Calculated properties

| formula | symmetry | system | functional | remark | result |
|---|---|---|---|---|---|
| ordered Hf0.5Zr0.5O2 | Pc, #7 | defect pair of an O monovacancy and a Mg dopant on a Hf site, polar orthorhombic polymorph, (001) planes occupied alternately by hafnium and zirconium, defect of net charge 0 at the oxygen position 2.04 to 2.13 Å from 2 Hf and 2.17 Å from 1 Zr | r2SCAN | - | atoms-in-molecules (AIM) charge of one oxygen atom 2.0 Å from the defect's center -1.38 e; 2-atom average of the O net atomic charge (Bader) at 2.4 Å from the defect center -1.35 e; atoms-in-molecules (AIM) charge of one oxygen atom 2.5 Å from the defect's center -1.36 e; 2-atom average of the O net atomic charge (Bader) at 2.8 Å from the defect center -1.35 e; atoms-in-molecules (AIM) charge of one oxygen atom 3.1 Å from the defect's center -1.33 e; atoms-in-molecules (AIM) charge of one zirconium atom 3.2 Å from the defect's center 2.63 e |
| beta-Si3N4 | P63/m | C on N's site next to C on Si's site, charge +2, spin 1/2, on the N site with 3 Si at a mean 1.73 Å, about Cs symmetry, nucleus: Si with 3 N at 1.73 to 1.77 Å and 1 C at 1.95 Å, 1.95 Å from the atom with the most spin | r²SCAN on HSE06 geometries | the isotropic part lacks core polarization | isotropic HFCC of ²⁹Si 53.6 MHz; A_dip(²⁹Si) (A∥ = A_iso + 2A_dip) 2.72 MHz |
| a-Ga2O3 | - | O atom (bonded to 3 Ga; 3.52 Å from the defect) (the higher in coupling of 2 such) at an O vacancy (charge +2; the missing O was bonded to 3 Ga; nearest metals Ga at 1.9 Å, Ga at 2.0 Å, Ga at 2.1 Å, Ga at 2.7 Å and Ga at 2.9 Å) | LAK on r²SCAN geometries | such values missed their lab check; a learned potential made the glass | oxygen-17 quadrupolar coupling C_Q 5.48 MHz |
| diamond cubic silicon | Fd-3m, #227 | substitutional Cr dopant, total magnetic moment 2 μB for q = 0 and 3 μB for q = -1 | DD-r²SCAN | may be a broken-symmetry spin state | mass-weighted structural difference ΔQ = (Σ mi ΔR_i²)^½ between charge states 0 and -1 2.26 amu^½ Å; largest single-atom relaxation between charge states 0 and -1 0.18 angstrom |